Simulation summary

Calculations on Au2CaMg (space group R-3m) with PET-OMAD-S (machine-learned potential) yield a formation energy of -0.65 eV atom⁻¹.

With MACE-MPA-0 (machine-learned potential), we obtain for CoCrP2 (space group Pmc21) a mean atomic volume of 11.9 A^3/atom.

With LDA, we obtain for substitutional vanadium on the cadmium site in CdHg2SeTe2 (space group I-4m2) (1 out of 5) (remark: doubtful: it includes the strain energy of another functional's geometry) an energy of substitution of 1.36 eV.

Calculations on Ge4Se4SnTe (space group R3m) with PET-MAD-S 1.6 (machine-learned potential) yield an elastic stiffness c44 of 30.88 GPa, a polycrystalline Poisson's ratio ν (Hill average) of 0.212, a polycrystalline longitudinal elastic wave velocity v_l of 3.184 km/s, a polycrystalline shear wave velocity of 1.925 km/s and a Θ_D (elastic) of 215.0 K.